BiNa3O4 (P2/c) by r2SCAN meta-GGA → specific heat capacity at constant volume c_V (T = 298 K) 0.488 J g⁻¹ K⁻¹
ZnMg2F6 (Pnnm) by r2SCAN meta-GGA → specific heat capacity at constant volume c_V (T = 298 K) 0.813 J g⁻¹ K⁻¹
RbNH2SO3 (Pbca) by r2SCAN meta-GGA → specific heat capacity at constant volume c_V (T = 298 K) 0.619 J g⁻¹ K⁻¹
Zn3MgO4 (Cm) by r2SCAN meta-GGA → specific heat capacity at constant volume c_V (T = 298 K) 0.547 J g⁻¹ K⁻¹
CdHgTe2 (Cm) by r2SCAN+rVV10 → specific heat capacity at constant volume c_V (T = 298 K) 0.172 J g⁻¹ K⁻¹
Ti4La3BaO12 (P1) by r2SCAN+U → specific heat capacity at constant volume c_V (T = 298 K) 0.431 J g⁻¹ K⁻¹
Sn2KBr5 (I4/mcm) by r2SCAN+rVV10 → specific heat capacity at constant volume c_V (T = 298 K) 0.290 J g⁻¹ K⁻¹
Li5NCl2 (R-3m) by r2SCAN meta-GGA → specific heat capacity at constant volume c_V (T = 298 K) 1.36 J g⁻¹ K⁻¹
RhRb2F6 (P-3m1) by r2SCAN meta-GGA → specific heat capacity at constant volume c_V (T = 298 K) 0.505 J g⁻¹ K⁻¹
GaVO3 (Cmcm) by r2SCAN+U → specific heat capacity at constant volume c_V (T = 298 K) 0.537 J g⁻¹ K⁻¹
Ca2GeO4 (Fddd) by r2SCAN meta-GGA → specific heat capacity at constant volume c_V (T = 298 K) 0.622 J g⁻¹ K⁻¹
CaCrTi(PO4)3 (R3c) by r2SCAN+U → specific heat capacity at constant volume c_V (T = 298 K) 0.687 J g⁻¹ K⁻¹
AgSr2SbO6 (P21/c) by r2SCAN meta-GGA → specific heat capacity at constant volume c_V (T = 298 K) 0.398 J g⁻¹ K⁻¹
InMg2AgSe4 (I-42m) by r2SCAN+rVV10 → specific heat capacity at constant volume c_V (T = 298 K) 0.319 J g⁻¹ K⁻¹
ZnMoO4 (P-1) by r2SCAN meta-GGA → specific heat capacity at constant volume c_V (T = 298 K) 0.501 J g⁻¹ K⁻¹
CaFeO2Cl (C2/m) by r2SCAN+U → specific heat capacity at constant volume c_V (T = 298 K) 0.631 J g⁻¹ K⁻¹